Formula  Symmetry  Theory  Result  experiment
CuMg₂WO₆  P2₁/c, #14  hybrid DFT (HSE06)  computed least direct gap 3.49 eV; computed band gap with spin-orbit coupling 3.43 eV  -
Ba₂Fe(BO₃)₂  P1̄, #2  r2SCAN+U  computed least direct gap 3.47 eV  -
Bi₃TiNbO₉  P2₁, #4  hybrid DFT (HSE06)  computed least direct gap 4.08 eV; computed band gap with spin-orbit coupling 3.55 eV; computed least direct gap with spin-orbit coupling 3.71 eV  Bi3TiNbO9 (Cmc21): band gap = 3.1 eV (undoped), band gap = 3.1 eV
BiI2Cl  C2/m  hybrid DFT (HSE06)  computed least direct gap 2.98 eV; computed band gap with spin-orbit coupling 1.87 eV; computed least direct gap with spin-orbit coupling 2.06 eV  -
Ca₄SbPO  I4mm, #107  GW (G0W0 from r2SCAN)  computed least direct gap 2.67 eV; quasiparticle weight at valence top 0.77; quasiparticle weight at conduction bottom 0.78; computed band gap with spin-orbit coupling 2.35 eV; computed least direct gap with spin-orbit coupling 2.53 eV  -
CdTe  Pbca, #61  r2SCAN+rVV10  computed least direct gap 1.30 eV; computed band gap with spin-orbit coupling 1.09 eV  CdTe (zincblende, F-43m): band gap = 1.49 eV (298 K, direct), band gap = 1.4 eV
C₁₄H₁₃N₃O₇  P1̄, #2  hybrid DFT (HSE06)  computed least direct gap 3.02 eV; computed band gap with spin-orbit coupling 2.99 eV  -
CaMnF5  C2/c  hybrid DFT (HSE06)  computed least direct gap 4.00 eV  -
K₂CaCl₆  C2/m, #12  r2SCAN+rVV10  computed least direct gap 3.06 eV  -
K₂NiCr₂Se₆  C2/m, #12  hybrid DFT (HSE06)  computed least direct gap 0.95 eV  -
BaYbCdSbP  Cmc2₁, #36  hybrid DFT (HSE06)  computed least direct gap 0.88 eV; computed band gap with spin-orbit coupling 0.47 eV; computed least direct gap with spin-orbit coupling 0.71 eV  -
PbGe(PO₄)₂  C2/m, #12  hybrid DFT (HSE06)  computed least direct gap 6.21 eV; computed band gap with spin-orbit coupling 5.50 eV; computed least direct gap with spin-orbit coupling 5.59 eV  -
Tl₂GeF₄  Fmm2, #42  hybrid DFT (HSE06)  computed least direct gap 3.92 eV; computed band gap with spin-orbit coupling 3.25 eV; computed least direct gap with spin-orbit coupling 3.67 eV  -
BaHI₂  C2/m, #12  hybrid DFT (HSE06)  computed least direct gap 4.82 eV; computed band gap with spin-orbit coupling 4.34 eV; computed least direct gap with spin-orbit coupling 4.67 eV  -
Na₃Rh₂US₆  C2/m, #12  hybrid DFT (HSE06)  computed least direct gap 0.34 eV  -
Cs₂BeCrS₄  Fddd, #70  hybrid DFT (HSE06)  computed least direct gap 2.23 eV  -
LiCrSi₂O₆ pyroxene  C2/c, #15  hybrid DFT (HSE06)  computed least direct gap 5.31 eV  -
Bi2MnScO6  C2/c  r2SCAN+U  computed least direct gap 1.95 eV; computed band gap with spin-orbit coupling 1.88 eV  -
Tl₂VBr₄Cl₂  C2/m, #12  hybrid DFT (HSE06)  computed least direct gap 1.87 eV; computed band gap with spin-orbit coupling 1.73 eV  -
Sr₂AsN₂  C2/m, #12  hybrid DFT (HSE06)  computed least direct gap 1.10 eV  -
C₁₀H₆N₂S₃  P2₁, #4  hybrid DFT (HSE06)  computed least direct gap 3.13 eV; computed band gap with spin-orbit coupling 2.61 eV  -
Cr₂RhPuO₈  Cmmm, #65  hybrid DFT (HSE06)  computed least direct gap 1.05 eV  -
Cs₂SrI₂Cl₂  I4/mmm, #139  hybrid DFT (HSE06)  computed least direct gap 5.26 eV; computed band gap with spin-orbit coupling 4.93 eV; computed least direct gap with spin-orbit coupling 4.93 eV  -
K₂TcBr₆  Fm3̄m, #225  hybrid DFT (HSE06)  computed least direct gap 2.50 eV  -